Formula; Case; Functional; Remark; Bond-averaged ICOHP before surface treatment for the retained back bonds to silicon of a raised surface nitrogen atom binding 1 added H [eV]; Mean ICOHP of unbroken N–Si backbonds after surface modification (lifted surface N bound to 1 added H) [eV]
β-Si3N4(0001) with 6.0 OH and 6.0 NH per nm², after adsorbing 5.3 HF per nm²; 1.50 nm² cell; r2SCAN+rVV10; "a rebuilt layer, which a real surface needn't reach; from a provisional projection; the starting surface has a lower form"; -8.42; -9.01